{"formula": "monoclinic HfO2", "sg": "P21/c", "case": "Ba on Hf's site next to S on O's site, charge +4, at a 3-fold site of O, C1 symmetry, local vibrational mode: the 3rd highest of 3, mainly a stretch of O-S", "xc": "r2SCAN meta-GGA", "remark": "its lab check passed, but had no case like this; may lie within the host's longitudinal optical band", "harm. freq. [cm-1]": 840, "harmonic frequency with ³⁴S substituted for the defect's ³²S [cm-1]": 833}
{"formula": "(100)-oriented HfF₄ surface", "case": "ligand transfer F* + Ga(CH3)3 → CH3* + GaF(CH3)2, which hands CH3 to a top Hf atom (originally bonded to 6 F), surface unit cell of 1.52 nm²", "xc": "r2SCAN+rVV10", "remark": "not checked against measurements", "energy of the most strongly bound state found relative to the separated reactants [eV]": -1.32, "reaction energy from the strongest-bound state located to the separated products [eV]": 2.26}
{"formula": "O diffusion along the Σ13 (510)[001] symmetric tilt grain boundary in bcc W", "xc": "r2SCAN meta-GGA", "remark": "this method missed its lab check", "energy of the segregated solute minus that at its most stable site in bulk W [eV]": -3.44}
{"formula": "wurtzite GaN", "sg": "P63mc", "case": "Al on Ga's site next to Fe on Ga's site, charge 0, spin 5/2, about C1 symmetry, nucleus: Fe with 4 N at 1.96 to 1.97 Å, part of the defect and with the most spin", "xc": "HSE06 hybrid DFT", "remark": "transition-metal guests' couplings missed their lab check; the orbital term is left out, and may be large", "⁵⁷Fe Fermi contact coupling [MHz]": -15.5, "anisotropic ⁵⁷Fe hyperfine coupling constant b (A∥ = a + 2b) [MHz]": 0.04}
{"formula": "anatase (TiO₂)", "case": "N on the O site, total spin moment of 1 μB in the +4 charge state and 2 μB in the +3 charge state, with a metastable structure in the +4 charge state", "xc": "DD-r2SCAN", "remark": "it has rearranged away from the named sites; one charge is never the lowest (negative U); one vibration describes it poorly; from an extrapolated curve; such values missed their lab check", "Huang–Rhys factor on the q = +3 potential energy surface, starting from the q = +4 structure": 98}
{"formula": "a-HfO₂ on a-Al₂O₃", "case": "O vacancy with added F (charge +1; 0.1 Å into the amorphous Al2O3 from the interface; nearest its centre are F at 0.0 Å, Al at 1.9 Å and Hf at 2.1 Å) in a stack", "xc": "PBEsol on HSE06 geometries", "remark": "atoms' shifts narrowly missed their lab check; one small model of the interface; includes a wider rearrangement of the stack; atoms move off their sites", "initial-state shift in the 2p binding energy of one aluminum atom caused by the defect centered 1.9 Å away [eV]": 0.19, "initial-state shift in the 4f binding energy of one hafnium atom caused by the defect centered 2.1 Å away [eV]": 0.33, "defect-induced O 1s BE shift without final-state effects (one atom 2.5 Å from the defect center, lower signed value of the 2 site types there) [eV]": 0.12, "initial-state contribution to the defect-induced O 1s binding-energy shift ΔEB of an individual atom 2.5 Å from the defect center (algebraically higher of 2 distinct shifts at that distance) [eV]": 0.25, "initial-state shift in the 1s binding energy of one oxygen atom caused by the defect centered 2.6 Å away [eV]": 0.04, "defect-induced O 1s core-level binding energy shift (initial-state approximation, mean of 2 atoms at 2.7 Å from the defect centre) [eV]": 0.13}
{"formula": "SiH3SiH2 adsorbed on Si-terminated NbSi2(10-12) precovered with 13.7 Si per nm²", "case": "1.53 nm² cell", "xc": "r2SCAN+rVV10//rev-vdW-DF2", "remark": "the same calculation in rev-vdW-DF2 missed its lab check on clean surfaces; the layer has a lower arrangement that the search missed", "ΔEf [SiH₄(g)/H₂(g) reference] [eV]": -0.86}
{"formula": "aqueous [Sn(C6H4O2)(OH)]⁻", "case": "distorted trigonal pyramidal, singlet, ligand bound by 2 phenolic O; ligand, in any protonation state: catecholate", "xc": "B3LYP-D4/C-PCM with no outer waters", "harmonic wavenumber of the highest-frequency mode [cm-1]": 3793}